Compound & Symmetry & System & Method & Remark & Result \\
\hline
Hf$_{4}$TiCN$_{4}$ & R3m, No. 160 & under biaxial strain of -4.5% in the (10-10) plane & GGA-PBE & - & DOS near E$_{F}$ (about ±0.2 eV) 0.252 states/eV per atom; strain energy 81.33 meV/atom; avg. in-plane stress (+ = tension) -26.90 GPa \\
MoTiSi$_{2}$ & P-6m2, No. 187 & - & PW91 & - & DOS near E$_{F}$ (about ±0.2 eV) 0.500 states/eV per atom; mean carrier speed at the Fermi energy 3.815 10⁵ m/s \\
Cu2SnP2Cl2 & Fmm2 & +2.4% uniaxial strain along [001] & PBE+D3(BJ) & - & DOS near E$_{F}$ (about ±0.2 eV) 0.329 states/eV per atom; strain energy 0.357 meV/atom; uniaxial stress (tension positive) 0.314 GPa \\
Li$_{4}$BaMgSi$_{2}$ & Pmm2, No. 25 & under biaxial strain of -1.2% in the (100) plane & DFT-LDA & doubtful: the average over energy may be far from the value at the Fermi level itself, and can even change the other way & DOS near E$_{F}$ (about ±0.2 eV) 0.172 states/eV per atom \\